crystal & space group & theory & result \\
\hline
intermetallic MgRh$_{2}$Bi$_{2}$ & #59 & r2SCAN & calculated band gap 0.00 eV \\
CsRb2I3 & P-3m1 & r²SCAN+rVV10 & nearest neighbours (Rb–I) 3.66 Å; nearest neighbours (Cs–I) 3.81 Å \\
TiTaRhAu & P4mm & r2SCAN & colour CIELAB (L*) 78; colour CIELAB (a*) -2; colour CIELAB (b*) 0.00; colour CIELAB (C*) 2 \\
intermetallic Pd$_{7}$Au$_{3}$In & #1 & r2SCAN & field gradient Vzz (In) -2.87 ×10²¹ V/m²; field gradient's asymmetry (In) 0.54; quadrupole coupling size (In) 53.5 MHz; highest NQR line (In) 8.70 MHz \\
CaScIn2 & P4/mmm & r2SCAN & shear modulus 24.9 GPa; Young's modulus 64.5 GPa; Poisson ratio 0.29; density 5.21 g/cm³; hydrostatic bulk modulus 51.9 GPa; universal anisotropy index 4.7 \\
Fe5(PO4)2(P2O7)2 & P21 & r²SCAN+U & mean Bader basin volume (Fe) 8.3 Å³; mean Bader basin volume (P) 2.8 Å³; mean Bader basin volume (O) 15.6 Å³ \\
silver neptunium sulfide (Ag$_{5}$NpS$_{5}$) & #12 & r2SCAN & calculated band gap 0.00 eV \\
Ba(OH)Cl & Pnma & r2SCAN & bulk over shear modulus 3.10; longitudinal sound speed 3.70 km/s; transverse sound speed 1.76 km/s; mean sound speed 1.98 km/s; Debye temperature 224 K; minimum lattice thermal conductivity 0.58 W/(m K) \\
C$_{16}$H$_{20}$N$_{2}$O$_{2}$ & #1 & r²SCAN+rVV10 & electrons per atom (filled shells, C 2p) 2.8; band centre from the valence band top (filled shells, C 2p) -4.68 eV; electrons per atom (filled shells, H 1s) 0.7; band centre from the valence band top (filled shells, H 1s) -4.96 eV; electrons per atom (filled shells, O 2p) 4.7; band centre from the valence band top (filled shells, O 2p) -2.53 eV \\
intermetallic ZrZnAl & #74 & r2SCAN & resistivity times mean free path along worst axis 26.4 ×10⁻¹⁶ Ω m² \\
strontium gallium molybdenum oxide (Sr$_{4}$GaMoO$_{8}$) & #65 & r²SCAN+U & hole mass (along a) 13 m_e \\
ordered K$_{2}$NaAs$_{0.5}$P$_{0.5}$ & #187 & r²SCAN+rVV10 shifted to the HSE06 gap & refractive index at long wavelengths 2.49; electronic permittivity 6.19; refractive index at 589 nm 2.99; birefringence at long wavelengths 0.025; birefringence at 589 nm 0.111; onset of direct absorption at 1 per μm 1.12 eV \\
C4H8AgN3S & P21/m & r²SCAN+rVV10 & electrons per atom (filled shells, Ag 4d) 9.8; band centre from the valence band top (filled shells, Ag 4d) -2.51 eV; electrons per atom (filled shells, C 2p) 2.7; band centre from the valence band top (filled shells, C 2p) -5.15 eV; electrons per atom (filled shells, N 2p) 3.5; band centre from the valence band top (filled shells, N 2p) -4.82 eV \\
yttrium nickel zinc silicide (Y$_{2}$NiZnSi$_{2}$) & #25 & r2SCAN & permittivity at 633 nm (ε1) -6.3; permittivity at 633 nm (ε2) 9.9 \\
ordered Hg$_{0.25}$Zn$_{0.75}$CO$_{3}$ & #155 & r²SCAN shifted to the HSE06 gap & refractive index at long wavelengths 1.80; electronic permittivity 3.24; refractive index at 589 nm 1.83; birefringence at long wavelengths 0.211; birefringence at 589 nm 0.226; Abbe number 41 \\
LaIr2SnGe & P4/nmm & r2SCAN & volume 20.4 Å³ per atom \\